| Compound | Symmetry | System | Theory | Remark | Surface energy per unit area [J/m^2] |
|---|---|---|---|---|---|
| Li6Cu5AuAs2OCl2 | P4/mmm | (001) surface | r2SCAN | - | 0.26 |
| CCr$_{2}$Si$_{2}$Th(1 0 2) surface | P4/mmm | - | r2SCAN | - | 1.77 |
| CuMn$_{4}$(0 0 1) surface | I4/mmm | - | r2SCAN | - | 1.93 |
| CoNi$_{2}$Si$_{3}$V$_{3}$(1 0 0) surface | P2$_{1}$/c | - | r2SCAN | - | 2.62 |
| La$_{3}$Mg$_{4}$O$_{21}$Sb$_{5}$(1 0 0) surface | C2 | - | r²SCAN+U | - | 1.21 |
| AgAlO$_{2}$(1 0 1) surface | I-42d | - | r2SCAN | - | 1.26 |
| Cu$_{2}$GeS$_{6}$Sb$_{2}$(1 1 1) surface | P-42m | - | r²SCAN+rVV10 | may be polar | 0.39 |
| AlFe$_{2}$Ga(1 1 0) surface | Pmmm | - | r2SCAN | - | 1.73 |
| V2CrAl | F-43m | (110) surface | r2SCAN | - | 2.13 |
| As$_{7}$Fe$_{6}$Mg$_{2}$Ni$_{6}$(11-21) surface | P-6 | - | r2SCAN | - | 0.97 |
| Hf3NbH8 | Pm-3m | (111) surface | r2SCAN | - | 1.31 |
| GaMn$_{3}$V$_{2}$(10-12) surface | P-3m1 | - | r2SCAN | - | 2.02 |